We ran LAK on r2SCAN geometries on a Ga atom (neighbours O at 1.86, 1.86, 1.91 and 1.92 Å; nearest metal Ga at 2.97 Å; 5.27 Å from the defect) at an O vacancy (charge +1; the missing O was bonded to 1 In and 2 Zn; nearest metals Zn at 1.7 Å, In at 2.2 Å, Zn at 2.3 Å, Zn at 3.7 Å and In at 4.0 Å) in reduced-density amorphous InGaZnO4 (ρ = 5.24 g cm⁻³) (remark: a learned potential made the glass; this form is never the stable one in HSE06) and found that its Ns↑ − Ns↓ in the atom's PAW sphere is 0.001 electrons, its p-projected spin density integrated over the atomic PAW sphere is 0.001 electrons and its d spin density integrated over the atom's PAW sphere is 0.001 electrons.
When a B atom (bonded to 3 O of the surface) of the adsorbed product of the step O-H* + (O)2BCl* → (O)3B* + HCl (earlier: BCl3 binds at O-H and loses Cl as HCl, then the grafted group loses Cl as HCl to another O-H) on amorphous SiO2 bearing 4.1 OH groups per square nanometer (coverage 0.69 per nm²) is calculated with r2SCAN ΔSCF on r2SCAN+rVV10 geometries (remark: not checked against measurements; one small patch, and a learned potential made the glass; the surface is metastable, as it has a lower form; the product may have lower forms), the B 1s BE shift from B with 3 bonded Cl neighbors in BCl3 vapor is -0.92 eV, the initial-state term of ΔEB(B 1s) relative to B attached to 3 Cl in BCl3 gas is -1.14 eV and the final-state relaxation contribution to the B 1s chemical shift from boron bonded to 3 chlorine atoms in the free BCl3 molecule is 0.22 eV.
We ran r2SCAN on Si at the (10-11)[1-210] symmetric tilt grain boundary in hcp Ru (substituting for Ru 1.9 Å from the boundary plane, one solute atom per 0.66 nm²) (remark: this method missed its lab check) and found that its solute segregation energy, referenced to a substitutional site in bulk Ru (negative values favour segregation) is -0.10 eV.
When an N atom (in C6H16HfN2; bonded to 2 C and Hf) of the adsorbed product of the step O-H* + O-Hf(NEtMe)3* → (O)2Hf(NEtMe)2* + HNEtMe (earlier: Hf(NEtMe)4 binds at O-H and loses NEtMe as HNEtMe) on hydroxylated monoclinic HfO2 (-111) facet with 2.3 terminal OH and 2.3 μ-OH groups per nm² (coverage 0.76 per nm²) is calculated with r2SCAN ΔSCF on r2SCAN+rVV10 geometries (remark: its lab check passed, but had no case like this; the product may have lower forms), the N 1s core ionization energy (relative to the vacuum level of the surface with no adsorbate, calibrated using one experimental peak) is 402.62 eV.